Simulation summary

Q: What does r2SCAN give for NaLi5F6 [No. 12]?
A: The conduction-band effective mass is 0.81 m₀.

Task: estimate the r2SCAN result for the 99Ru Mössbauer spectrum of Ru2Ga [I4/mmm].
Answer: δ_IS (Ru, rel. to Ru metal) -0.17 mm/s, ruthenium nuclear quadrupole coupling e²Qq -0.09 mm/s, electric field gradient (EFG) V_zz at ruthenium nuclei -1.19 ×10²¹ V/m² and Ru-site field-gradient asymmetry parameter 0.00

Task: estimate the HSE06 result for Ca2Ag3Cl8 [No. 12].
Answer: calculated band-gap energy 0.7 eV

Task: estimate the r2SCAN result for Ti4NbZn [No. 12].
Answer: Ti 3d orbital occupancy per atom 3.0, occupied Ti 3d band center relative to the Fermi level -1.21 eV, Nb 4d orbital occupancy per atom 4.7, occupied Nb 4d band center relative to the Fermi level -1.60 eV, Zn 3d orbital occupancy per atom 9.9 and occupied Zn 3d band center relative to the Fermi level -7.00 eV

Task: estimate the r2SCAN result for LaAu3Ga2 [No. 12].
Answer: shortest Ga–Ga bond length 2.49 Å, shortest Au–Ga bond length 2.55 Å and shortest La–Au bond length 3.27 Å

Q: What does r2SCAN give for Y3Ir8In [No. 160]?
A: The Y 4d orbital occupancy per atom is 2.2, the occupied Y 4d band center relative to the Fermi level is -2.96 eV, the Ir 5d orbital occupancy per atom is 7.9, the occupied Ir 5d band center relative to the Fermi level is -3.00 eV, the In 5s orbital occupancy per atom is 1.2 and the occupied In 5s band center relative to the Fermi level is -6.45 eV.

Q: What does r2SCAN give for LaMnGe3 [No. 194]?
A: The La 5d orbital occupancy per atom is 2.2, the occupied La 5d band center relative to the Fermi level is -3.49 eV, the La 4f orbital occupancy per atom is 0.2, the occupied La 4f band center relative to the Fermi level is -1.59 eV, the Mn 3d orbital occupancy per atom is 5.7 and the occupied Mn 3d band center relative to the Fermi level is -2.91 eV.

Q: What does r2SCAN give for CuAg8 [No. 162]?
A: The absorptive part of the interband relative permittivity at 0.5 eV is 6.6, the absorptive part of the interband relative permittivity at 0.75 eV is 1.6, the absorptive part of the interband relative permittivity at 1 eV is 0.59, the absorptive part of the interband relative permittivity at 1.25 eV is 0.29, the absorptive part of the interband relative permittivity at 1.5 eV is 0.17 and the absorptive part of the interband relative permittivity at 2 eV is 0.15.

Task: estimate the r2SCAN result for Pd8Bi2As [No. 12].
Answer: absorption cross section per unit volume of a small sphere in water from 400 to 700 nm 18 μm²/μm³ and absorption cross section per unit volume of a small sphere in water from 700 to 1350 nm 5.0 μm²/μm³

Q: What does r2SCAN give for La3Pd4As4 [No. 71]?
A: The shortest Pd–As bond length is 2.45 Å, the shortest La–As bond length is 3.21 Å and the shortest La–Pd bond length is 3.21 Å.

Task: estimate the r2SCAN result for ordered Zr0.5Ti0.5Fe [No. 123].
Answer: shortest Ti–Fe bond length 2.64 Å and shortest Zr–Fe bond length 2.77 Å

Q: What does r2SCAN give for Gd2O3 [No. 167]?
A: The in-plane electron effective mass m*_ab is 0.76 m₀ and the electron effective mass along the c axis is 0.51 m₀.

Task: estimate the r2SCAN result for SrPdGe [No. 14].
Answer: reflectance at 450 nm 44 %, reflectance at 550 nm 52 %, reflectance at 633 nm 53 % and reflectance at 650 nm 54 %

Task: estimate the r2SCAN result for Mg2ZrPt5 [I4/mmm].
Answer: electric field gradient (EFG) V_zz at magnesium nuclei -0.54 ×10²¹ V/m², Mg-site field-gradient asymmetry parameter 0.00, magnitude of C_Q(Mg) 2.59 MHz, highest nuclear quadrupole resonance frequency of magnesium 0.778 MHz, electric field gradient (EFG) V_zz at zirconium nuclei -3.65 ×10²¹ V/m² and Zr-site field-gradient asymmetry parameter 0.00

Q: What does r2SCAN give for NaAuGa3 [No. 107]?
A: The absorptive part of the interband relative permittivity at 3 eV is 12 and the absorptive part of the interband relative permittivity at 5 eV is 5.1.

Q: What does r2SCAN give for Pd2Pt3Al2 [No. 12]?
A: The shortest Pd–Al bond length is 2.57 Å and the shortest Pt–Al bond length is 2.58 Å.